{"compound": "Ag2GaBS4", "space_group": "I-4", "system": "interstitial H", "method": "r²SCAN with HSE06 band edges", "(+1/-1) CTL above the VBM [eV]": 1.37, "(+1/-1) CTL below the CBM [eV]": 1.45}
{"compound": "Cu2HfTe3", "space_group": "C2/m, No. 12", "system": "aluminum incorporated on the hafnium sublattice", "method": "HSE06", "(0/-1) CTL above the VBM [eV]": 0.02, "(0/-1) CTL below the CBM [eV]": 0.53}
{"compound": "4H-SiC", "system": "pair made of antisite carbon on the silicon sublattice and scandium incorporated on the silicon sublattice", "method": "HSE06", "(+1/0) CTL above the VBM [eV]": 0.22, "(+1/0) CTL below the CBM [eV]": 2.92, "(0/-1) CTL above the VBM [eV]": 1.12, "(0/-1) CTL below the CBM [eV]": 2.02}
{"compound": "BaGa2Se4", "space_group": "Cccm, No. 66", "system": "erbium incorporated on the barium sublattice", "method": "r²SCAN+rVV10 with HSE06 band edges", "remark": "4f levels left out", "(+1/0) CTL above the VBM [eV]": 2.75, "(+1/0) CTL below the CBM [eV]": 0.06}
{"compound": "Si2Se", "space_group": "Cmcm", "system": "N on Se's site", "method": "r²SCAN+rVV10 with HSE06 band edges", "(0/-1) CTL above the VBM [eV]": 0.05, "(0/-1) CTL below the CBM [eV]": 0.45}
{"compound": "BiAl2Se4", "space_group": "P4/nnc, No. 126", "system": "fluorine incorporated on the selenium sublattice", "method": "r²SCAN+rVV10 with HSE06 band edges", "remark": "further charges may be stable", "(+1/-1) CTL above the VBM [eV]": 2.00, "(+1/-1) CTL below the CBM [eV]": 1.02}
{"compound": "h-BN", "system": "pair made of magnesium incorporated on the boron sublattice and antisite nitrogen on the boron sublattice", "method": "PBE0", "remark": "Mg_B–N_B(-2) has rearranged away from the named sites; some electrons of Mg_B–N_B(-2) may be the host's own; the host may rearrange around Mg_B–N_B(-2)", "(-1/-2) CTL above the VBM [eV]": 5.44}
{"compound": "ordered In0.125Al0.875N", "space_group": "Cm, No. 8", "system": "vacancy on the nitrogen sublattice, crystallographic site 4b, atomic coordinates (0.03, 0.27, 0.19)", "method": "r²SCAN with HSE06 band edges", "remark": "further charges may be stable", "(0/-1) CTL above the VBM [eV]": 4.46, "(0/-1) CTL below the CBM [eV]": 0.07}
{"compound": "Cs2LiScCl6", "space_group": "R-3m", "system": "Gd on Li's site", "method": "r²SCAN+rVV10 with HSE06 band edges", "remark": "further charges may be stable; 4f levels left out", "(+2/+1) CTL above the VBM [eV]": 3.63, "(+2/+1) CTL below the CBM [eV]": 1.78, "(+1/0) CTL above the VBM [eV]": 4.66, "(+1/0) CTL below the CBM [eV]": 0.75}
{"compound": "InTe", "space_group": "R3m, No. 160", "system": "antimony incorporated on the tellurium sublattice, crystallographic site 3a located at 0, 0, 0.49", "method": "DD-RSH-CAM", "(0/-1) CTL above the VBM [eV]": 0.03, "(0/-1) CTL below the CBM [eV]": 1.22}
{"compound": "diamond cubic Si", "system": "pair made of a substitutional phosphorus atom and a substitutional zinc atom", "method": "HSE06", "remark": "at or just beyond a band edge in HSE06", "(+1/0) CTL above the VBM [eV]": 0.01, "(+1/0) CTL below the CBM [eV]": 1.14}
{"compound": "BaZnAsF", "space_group": "P4/nmm, No. 129", "system": "vacancy on the fluorine sublattice", "method": "r²SCAN with HSE06 band edges", "(+1/0) CTL above the VBM [eV]": 0.99, "(+1/0) CTL below the CBM [eV]": 0.01}